DFT results

La12AgAu2Zn6Al3 [C2] by r²SCAN+SOC (remark: doubtful: it includes the strain energy of another functional's geometry) => ΔE_mix vs. C2/m La₄AgZn₂Al and C2/m La₄AuZn₂Al -1.242 meV atom⁻¹